DFT results

crystal & space group & case & theory & remark & result \\
\hline
ordered Ta$_{0.5}$Nb$_{0.5}$Mo & Pmmm & - & DFT (PBE) & - & lowest optical phonon at the zone centre (negative if imaginary) 151.3 cm⁻¹ \\
RuSi & P6$_{3}$/mmc & starting model isostructural with NiAs & DFT (PBEsol) & doubtful & mean Fermi velocity 2.447 10⁵ m/s \\